First-principles data

Compound; Symmetry; System; Functional; Remark; Modulus of rigidity at low strain [GPa]
Al3Sc; Pm-3m, No. 221; L1₂ structure, shear on (110) along [1-10], all other stresses relaxed; r²SCAN; -; 83
CoAl; Pm-3m, No. 221; under (110)[1-11] shear, all other stress components relaxed; r²SCAN; -; 125
TaSi2; P6222, No. 180; C40-type structure, fully relaxed shear deformation in the (0001)[-12-10] system; r²SCAN; -; 151
ScN; Fm-3m, No. 225; under (110)[1-10] shear, all other stress components relaxed; r²SCAN; -; 152
Ga2O3; R-3c, No. 167; α-Al2O3 structure type, shear plane (0001), shear direction [2-1-10], other σ_ij = 0; r²SCAN; -; 86
HfSi2; Cmcm, No. 63; C49, cell axes c < a < b, shear loading in the (010)[001] system with the other stress components held at zero; r²SCAN; -; 112
Ni2Al3; P-3m1; D513 structure, in shear on (11-20) along [0001], other stresses relaxed; r²SCAN; the indices depend on the axes' setting, which may be turned 180° about c from the usual one; 103